Cs₂NaAlF₆ (space group Fm3̄m) was studied in r²SCAN, where its bulk modulus B equals 44 GPa.
Within r²SCAN+rVV10, SbAsTe₂Se (space group C2/m) is found to have a bulk modulus B of 28 GPa.
Mg2Ga2S5 (space group P-3m1) was studied in r²SCAN+rVV10, where its bulk modulus B equals 47 GPa.
Within r²SCAN, Be₂ZnP₂ (space group P4̄m2) is found to have a bulk modulus B of 90 GPa.
FeNi3Ge4 (space group Pm) was studied in PBEsol, where its bulk modulus B equals 160 GPa.
WReCo₂ (space group Amm2) was studied in r²SCAN, where its bulk modulus B equals 250 GPa.
Within r²SCAN, Li3NbO4 (space group C2/m) is found to have a bulk modulus B of 96 GPa.
Dy₂MgS₄ (space group Cmc2₁) was studied in PBEsol, where its bulk modulus B equals 76 GPa.
Fe₅CoGe₂ (space group Pn3̄m) was studied in r²SCAN, where its bulk modulus B equals 164 GPa.
Within r²SCAN+U, BiMn₂O₆ (space group P3̄1m) is found to have a bulk modulus B of 176 GPa.
MgV2O5 (space group Cmcm) was studied in r²SCAN, where its bulk modulus B equals 111 GPa.
Within r²SCAN+U, CuFe₃O₅ (space group P6̄2m) is found to have a bulk modulus B of 95 GPa.